First-principles data

DFT (PBE) gives Sr2TiHfO6 (space group Amm2) (-1% (001) biaxial strain) a longest Sr bond length in the first coordination shell of 3.199 Å and an out-of-plane strain normal to (001) of 0.758 %.
DFT-LDA predicts that La3FeAl2O9 (space group P4/mmm) has an average DOS within approximately ±0.4 eV of the Fermi level of 0.186 states/eV per atom and a spin polarisation in the vicinity of the Fermi level of -60.43 %.
DFT (PBEsol) gives LiAg (space group Pm-3m) (on the lattice of ScAg) an average DOS within approximately ±0.2 eV of the Fermi level of 0.304 states/eV per atom and a mean Fermi velocity ⟨vF⟩ of 8.982 10⁵ m/s.
DFT (PBEsol) predicts that Ti6Ni7Ga16 (space group Fm-3m) has a lattice parameter along the a axis of 11.71 Å, a ρ of 7.499 g/cm³, a mean nearest-neighbor separation of 2.473 Å, a shortest Ni–neighbor distance in the first coordination shell of 2.413 Å and a longest Ni bond length in the first coordination shell of 2.550 Å.
DFT (PBE) gives NaCl-type LaS a bulk elastic modulus of 83 GPa. When it is measured, the bulk modulus is 83 GPa (fcc).
HSE06@PBE predicts that Ge3Si3N8 (space group R3) ([0001] axis strained by +1.5%, remaining dimensions unchanged) has a theoretical minimum direct band gap of 4.510 eV.
DFT (PBEsol) predicts that Co5Pd (space group Amm2) (-1.5% (001) biaxial strain) has an average volume per atom of 11.0 Å3/atom.
EAM (force field) gives CoNiCuAl3 (space group P3m1) a Hill-averaged shear modulus GH of 21.92 GPa, a polycrystalline Young's modulus (Hill) of 60.59 GPa, a C11 of 150.2 GPa, a C12 of 64.47 GPa, a C13 of 42.86 GPa and a C33 of 169.1 GPa.